Calculated properties

| Formula | Symmetry | System | Theory | Result |
|---|---|---|---|---|
| tetragonal LaOsSi₃ | I4mm | - | WC | N(E) within ~0.2 eV of EF 0.371 states/eV per atom |
| cubic GaInTiY | F4̄3m | constrained to the YScInGa lattice | LDA | N(E) within ~0.2 eV of EF 1.314 states/eV per atom; average vF 2.240 10⁵ m/s; spin polarisation in the vicinity of the Fermi level 44.34 %; largest single-site spin moment (m_max) 0.574 μB |
| orthorhombic MoP₄Ta₂W | Amm2 | - | GGA-PBEsol | N(E) within ~0.2 eV of EF 0.368 states/eV per atom; GH 142.4 GPa; modulus of elasticity (Hill average) 354.2 GPa; νH 0.244; longitudinal wave velocity of the polycrystalline aggregate 6.259 km s⁻¹; speed of sound (shear waves, polycrystal) 3.642 km s⁻¹ |
| orthorhombic Al₅Nb | Amm2 | - | HSE | N(E) within ~0.2 eV of EF 0.317 states/eV per atom |
| trigonal Pt₂Se₄Te₂Ti | P3̄m1 | -1% uniaxial deformation along [112̄0] | r2SCAN+D3(BJ) | N(E) within ~0.2 eV of EF 0.294 states/eV per atom; spin polarisation in the vicinity of the Fermi level 61.94 %; largest single-site spin moment (m_max) 0.265 μB; energy difference ΔE with respect to the unstrained lattice 0.748 meV atom⁻¹; uniaxial tensile stress (negative in compression) -1.066 GPa |
| trigonal Au₂BaLaSn₂ | P3̄m1 | - | mTASK | N(E) within ~0.2 eV of EF 0.570 states/eV per atom |
| B4N2AsP | Pm | at 4.5 GPa | GGA-PBEsol | N(E) within ~0.2 eV of EF 0.042 states/eV per atom |
| tetragonal RhSn₂ | I4/mcm | +1% (110) biaxial strain | HSE | N(E) within ~0.2 eV of EF 0.307 states/eV per atom; energy difference ΔE with respect to the unstrained lattice 2.864 meV atom⁻¹; average of the two in-plane principal stresses (tension taken as positive) 2.257 GPa |
| tetragonal BiGaGe₂ | I4̄2d | - | LDA | N(E) within ~0.2 eV of EF 0.112 states/eV per atom |
| hexagonal AlPd₃ | P6₃/mmc | - | LDA | N(E) within ~0.2 eV of EF 0.835 states/eV per atom |
| Zr4AsN2S | P-6m2 | - | mBEEF | N(E) within ~0.2 eV of EF 0.380 states/eV per atom |
| In2Ga2N3As | P3m1 | - | optB86b-vdW | N(E) within ~0.2 eV of EF 0.098 states/eV per atom |
| Pt2Si | I4/mmm | - | GGA-PBEsol | N(E) within ~0.2 eV of EF 0.250 states/eV per atom; average vF 10.47 10⁵ m/s; polarization-averaged intraband plasma energy 7.283 eV; unscreened plasma energy in the basal plane 6.086 eV; Drude plasma energy ħω_p along the c axis 9.223 eV; ρ0λ averaged over transport directions 10.67 10⁻¹⁶ Ω m² |
| TiWC2 | R3m | - | WC | N(E) within ~0.2 eV of EF 0.067 states/eV per atom |
| hexagonal C₂InV₄Zn | P6̄m2 | - | GGA-PBEsol | N(E) within ~0.2 eV of EF 0.481 states/eV per atom; GH 119.7 GPa; modulus of elasticity (Hill average) 291.6 GPa; C11 350.5 GPa; C12 84.57 GPa; C13 98.85 GPa |
| Ga3AlN2Sb2 | P3m1 | - | rVV10 | N(E) within ~0.2 eV of EF 0.253 states/eV per atom |